Simulation summary

According to r²SCAN+rVV10 with HSE06 band edges, the rhombohedral LaAlO$_3$(11$\bar{2}$0)/tetragonal CuInS$_2$(110) interface, fit 2 has a VBO (film − the substrate) of -2.45 eV and a CBO (film − the substrate) of 1.60 eV.

At the r²SCAN+rVV10 with HSE06 band edges level, the orthorhombic SrGd$_2$O$_4$(100)/cubic Ge(111) interface, fit 3 (remark: 4f levels left out) shows a VBO (film − the substrate) of -2.74 eV and a CBO (film − the substrate) of 1.67 eV.

At the r²SCAN+rVV10 with HSE06 band edges level, F-43m AlAs(110) on Pm-3m KMgH3(110), fit 2 shows a VBO (film − the substrate) of 2.23 eV and a CBO (film − the substrate) of 0.594 eV.

At the r²SCAN+rVV10 with HSE06 band edges level, the cubic LaN(100)/monoclinic BiVO$_4$(010) interface shows a VBO (film − the substrate) of 2.47 eV and a CBO (film − the substrate) of -0.0243 eV.

According to r²SCAN+rVV10 with HSE06 band edges, the trigonal ThCu$_2$P$_2$(0001)/rhombohedral InSe(0001) interface has a VBO (film − the substrate) of 1.26 eV and a CBO (film − the substrate) of 0.490 eV.

According to r²SCAN+rVV10 with HSE06 band edges, I-43d Sc4C3(110) on F-43m AlAs(110) has a VBO (film − the substrate) of 1.66 eV and a CBO (film − the substrate) of 0.654 eV.

According to r²SCAN+rVV10 with HSE06 band edges, the trigonal HfS$_2$(0001)/trigonal CaZn$_2$As$_2$(0001) interface has a VBO (film − the substrate) of -1.51 eV and a CBO (film − the substrate) of -0.875 eV.

According to r²SCAN+rVV10 with HSE06 band edges, the orthorhombic AlGaN$_2$(100) [wurtzite (11-20)]/monoclinic Lu$_2$WO$_6$(101) interface, fit 2 has a VBO (film − the substrate) of 1.18 eV and a CBO (film − the substrate) of 0.830 eV.

At the r²SCAN+rVV10 with HSE06 band edges level, the cubic PtP$_2$(100)/perovskite CaSnO$_3$(010) interface shows a VBO (film − the substrate) of 2.43 eV and a CBO (film − the substrate) of -0.0170 eV.

According to r²SCAN+rVV10 with HSE06 band edges, the tetragonal PbClF(001)/hexagonal Na$_3$P(0001) interface has a VBO (film − the substrate) of -4.06 eV and a CBO (film − the substrate) of -0.926 eV.

At the r²SCAN+rVV10 with HSE06 band edges level, Cmcm Ta3N5(001) on R-3m RbLuO2(10-14) shows a VBO (film − the substrate) of 2.04 eV and a CBO (film − the substrate) of -0.891 eV.

According to r²SCAN+rVV10 with HSE06 band edges, the tetragonal TeO$_2$(101)/tetragonal LaOBr(001) interface has a VBO (film − the substrate) of 0.607 eV and a CBO (film − the substrate) of -0.292 eV.

According to r²SCAN+rVV10 with HSE06 band edges, the hexagonal ZnS(0001)A [4H polytype]/tetragonal TeO$_2$(110) interface has a VBO (film − the substrate) of -0.395 eV and a CBO (film − the substrate) of -1.08 eV.

At the r²SCAN+rVV10 with HSE06 band edges level, the tetragonal TeO$_2$(110)/rhombohedral YOF(0001) interface shows a VBO (film − the substrate) of 0.531 eV and a CBO (film − the substrate) of -2.00 eV.

According to r²SCAN+rVV10 with HSE06 band edges, P63mc AlN(10-10) on P-421m BaS3(001) has a VBO (film − the substrate) of -1.09 eV and a CBO (film − the substrate) of 2.11 eV.

At the r²SCAN+rVV10 with HSE06 band edges level, the rhombohedral RbTbS$_2$(0001)/rhombohedral Sb$_2$TeSe$_2$(0001) interface (remark: 4f levels left out) shows a VBO (film − the substrate) of 0.733 eV and a CBO (film − the substrate) of 3.35 eV.

At the r²SCAN+rVV10 with HSE06 band edges level, P21/c NdPO4(001) on P63/mmc MoTe2(0001) (remark: 4f levels left out) shows a VBO (film − the substrate) of -3.81 eV and a CBO (film − the substrate) of 2.50 eV.

According to r²SCAN+rVV10 with HSE06 band edges, I-4 InPS4(100) on F-43m InP(100) has a VBO (film − the substrate) of -1.07 eV and a CBO (film − the substrate) of 1.01 eV.

At the r²SCAN+rVV10 with HSE06 band edges level, the rhombohedral RbLuS$_2$(10$\bar{1}$1)/tetragonal SnO$_2$(100) interface shows a VBO (film − the substrate) of 2.42 eV and a CBO (film − the substrate) of 2.80 eV.

At the r²SCAN+rVV10 with HSE06 band edges level, Pnma YF3(010) on F-43m AlSb(110) shows a VBO (film − the substrate) of -7.15 eV and a CBO (film − the substrate) of 1.61 eV.

At the r²SCAN+rVV10 with HSE06 band edges level, the ferroelectric orthorhombic ZrO$_2$(100)/HfO$_2$(010) [Pbca] interface shows a VBO (film − the substrate) of 0.331 eV and a CBO (film − the substrate) of -0.178 eV.

According to r²SCAN+rVV10 with HSE06 band edges, orthorhombic LaCrO₃(001) deposited on rhombohedral LaAlO₃(101̄4) has a VBO (film − the substrate) of 0.865 eV and a CBO (film − the substrate) of 0.0283 eV.

According to r²SCAN+rVV10 with HSE06 band edges, the cubic PbSe(100)/cubic Xe(100) interface has a VBO (film − the substrate) of 3.63 eV and a CBO (film − the substrate) of -3.03 eV.

At the r²SCAN+rVV10 with HSE06 band edges level, the kesterite Cu$_2$ZnGeTe$_4$(001)/cubic AlP(100) interface shows a VBO (film − the substrate) of 0.873 eV and a CBO (film − the substrate) of -1.00 eV.